Computed values

Si(100)-(2×1), with one H on each dimer atom, recoil ejection of SiH from the surface, kick 25° from the outward normal at a random open azimuth to the group SiH as a whole, which has 3 Si-Si bonds to the surface and whose Si lies 1.39 Å below the highest atom, 1.18 nm² cell at 0 K
functional: r²SCAN
mean length of its Si-Si bonds to the surface (before the kick): 2.38 Å
Si-H bond length within the group (before the kick): 1.49 Å
net Bader charge on the group before the kick: -0.01 e